Crystal; System; Theory; Remark; Result
LuI + I⁻ channel of DEA to gaseous LuI₂; -; ωB97M-V//ωB97X-D3(BJ); not checked against measurements; Eth (thermochemical, 0 K) -0.02 eV
tetragonal (P42/nmc) Hf0.5Zr0.5O2 with La on 12.5% of the cation sites and compensating vacancies on 3.12% of the O sites; stress-free, one quasi-random Hf14Zr14La4O62 cell; DFT-LDA; "the same calculation in r2SCAN+rVV10 missed its lab check; the tetragonal cell is distorted, and is tetragonal only on average"; "εr^S (static, mean) 32.9; ε_min^S (static, smallest principal value) 28.2; intermediate principal static dielectric constant at constant strain 32.0; greatest principal value of the static relative permittivity tensor at zero strain change 38.6"
AlF(a) → Al(a) + F(a) dissociation step on the Mo(110) facet; -; rev-vdW-DF2; this method puts whole depositions too far uphill; reaction energy with each species adsorbed separately 0.67 eV
wurtzite Al0.67Sc0.33N with Be on 18.8% of the cation sites and compensating vacancies on 6.25% of the N sites; stress-free, one quasi-random Al23Sc16Be9N45 cell, single domain; DFT-LDA; not checked against measurements; "second-order elastic constant C11 248 GPa; second-order elastic constant C12 144 GPa; second-order elastic constant C13 120 GPa; second-order elastic constant C33 154 GPa; second-order elastic constant C44 99 GPa"